Computed values

Formula  Space group  System  Method  Remark  Result
PbAu4Ca5  P4/mmm, no. 123  -  HSE06  doubtful  density of states within about 0.2 eV of the Fermi energy 0.376 states/eV per atom
GaPtLaN  P4/nmm, no. 129  +2.4% [100] uniaxial strain  optB88-vdW  -  density of states within about 0.2 eV of the Fermi energy 0.334 states/eV per atom
AgOsTaO6  P312, no. 149  -  r2SCAN+rVV10  -  density of states within about 0.2 eV of the Fermi energy 0.243 states/eV per atom; DOS spin polarization near EF 99.81 %; maximum site-projected spin moment 1.597 Bohr magnetons
PdAu  R-3m  +3% biaxial strain in the (11-20) plane  r²SCAN  -  density of states within about 0.2 eV of the Fermi energy 0.628 states/eV per atom; mean Fermi speed 5.253 10⁵ m/s; strain energy Es 20.68 meV/atom; average in-plane stress (tensile positive) 6.634 GPa
PdAuSn2  P-3m1  at 2 GPa  WC  -  density of states within about 0.2 eV of the Fermi energy 0.349 states/eV per atom; mean Fermi speed 9.451 10⁵ m/s
Ga2Fe3Mn3  Pmmm, no. 47  -  r2SCAN-L  -  density of states within about 0.2 eV of the Fermi energy 0.760 states/eV per atom; DOS spin polarization near EF 4.10 %; maximum site-projected spin moment 2.280 Bohr magnetons
CuFeTi3  Fmmm, no. 69  -  PBEsol  -  density of states within about 0.2 eV of the Fermi energy 1.094 states/eV per atom
MnAgS2  R3m, no. 160  using the AgMnSe2 cell parameters  OFR2  -  density of states within about 0.2 eV of the Fermi energy 0.433 states/eV per atom; mean Fermi speed 2.762 10⁵ m/s; DOS spin polarization near EF 100 %; maximum site-projected spin moment 3.872 Bohr magnetons
Nb3Ti3Ge4  Amm2, no. 38  biaxial ε∥ = -1%, (001) plane  r²SCAN  -  density of states within about 0.2 eV of the Fermi energy 0.353 states/eV per atom; strain energy Es 3.202 meV/atom; average in-plane stress (tensile positive) -3.094 GPa
Gd2BiO2  I4/mmm  -1% biaxial strain in the (001) plane  HSE06  -  density of states within about 0.2 eV of the Fermi energy 0.104 states/eV per atom; DOS spin polarization near EF -1.45 %; maximum site-projected spin moment 6.929 Bohr magnetons; strain energy Es 2.340 meV/atom; average in-plane stress (tensile positive) -1.849 GPa
Sn2HgSe3  I4/mmm, no. 139  -  SCAN  -  density of states within about 0.2 eV of the Fermi energy 0.309 states/eV per atom
TaIrCu4  F-43m  -  mBEEF  -  density of states within about 0.2 eV of the Fermi energy 0.207 states/eV per atom
Ag3RhLa4  Pmm2, no. 25  -  HSE06  -  density of states within about 0.2 eV of the Fermi energy 0.640 states/eV per atom
Ru5Ge  Cmmm, no. 65  using the Ni5Ge cell parameters  r²SCAN  -  density of states within about 0.2 eV of the Fermi energy 0.823 states/eV per atom
BiGaNa  C2/m, no. 12  -  MS2  -  density of states within about 0.2 eV of the Fermi energy 0.119 states/eV per atom
CrMn5  Cmmm, no. 65  -  r²SCAN  -  density of states within about 0.2 eV of the Fermi energy 1.360 states/eV per atom
Zr4N3  Cmmm, no. 65  -  r²SCAN  -  density of states within about 0.2 eV of the Fermi energy 0.384 states/eV per atom
In2Co3  P4/mmm, no. 123  -  PBEsol  doubtful  density of states within about 0.2 eV of the Fermi energy 0.890 states/eV per atom; DOS spin polarization near EF -36.08 %
Al2Rh4FeCd  P4/mmm, no. 123  -  r2SCAN+rVV10  -  density of states within about 0.2 eV of the Fermi energy 0.178 states/eV per atom; DOS spin polarization near EF -13.61 %; maximum site-projected spin moment 3.452 Bohr magnetons
Ag2LiPd4  Immm, no. 71  -  PBEsol  -  density of states within about 0.2 eV of the Fermi energy 0.627 states/eV per atom
Pd2FeTi  I4/mmm, no. 139  -  WC  doubtful  density of states within about 0.2 eV of the Fermi energy 0.699 states/eV per atom; mean Fermi speed 3.669 10⁵ m/s; DOS spin polarization near EF -44.67 %; maximum site-projected spin moment 2.683 Bohr magnetons
Ga2Co2Se5  P-3m1, no. 164  at 1.5 GPa  HSE06  doubtful  density of states within about 0.2 eV of the Fermi energy 0.151 states/eV per atom
RuCo3GeSi3  R3  -3% biaxial strain in the (0001) plane  r²SCAN  -  density of states within about 0.2 eV of the Fermi energy 0.307 states/eV per atom; DOS spin polarization near EF -55.97 %; maximum site-projected spin moment 0.403 Bohr magnetons
Ta  Fm-3m, no. 225  -  r²SCAN  -  density of states within about 0.2 eV of the Fermi energy 1.107 states/eV per atom; mean Fermi speed 5.850 10⁵ m/s
PdHBr6  C2/m, no. 12  -  r2SCAN+D3(BJ)  -  density of states within about 0.2 eV of the Fermi energy 0.679 states/eV per atom
Ga2CdAu2La  P-3m1, no. 164  -  r²SCAN  -  density of states within about 0.2 eV of the Fermi energy 0.470 states/eV per atom
Sn2GaBa2  Cmc21, no. 36  using the Ba2GaBi2 cell parameters  PBEsol  -  density of states within about 0.2 eV of the Fermi energy 0.756 states/eV per atom
Ta3TiC2Pb2  P3m1  -  PBEsol  -  density of states within about 0.2 eV of the Fermi energy 0.438 states/eV per atom; GH 79.84 GPa; modulus of elasticity (Hill average) 205.2 GPa; single-crystal elastic constant C11 272.0 GPa; single-crystal elastic constant C12 103.7 GPa; single-crystal elastic constant C13 109.1 GPa
1T-TaSe2  P-3m1, no. 164  -  SCAN  -  density of states within about 0.2 eV of the Fermi energy 0.522 states/eV per atom; mean Fermi speed 5.183 10⁵ m/s
Ti2TaS2Se4  Cm, no. 8  biaxial ε∥ = -1%, (001) plane  LDA  -  density of states within about 0.2 eV of the Fermi energy 0.447 states/eV per atom
NiAs-type SnIr  -  biaxial ε∥ = +1.5%, (11-20) plane  AM05  -  density of states within about 0.2 eV of the Fermi energy 0.394 states/eV per atom; mean Fermi speed 7.756 10⁵ m/s
Cr5Ta3  Cmmm, no. 65  uniaxial strain ∥ [010]: +3%, transverse dimensions constant  revTPSS  -  density of states within about 0.2 eV of the Fermi energy 0.736 states/eV per atom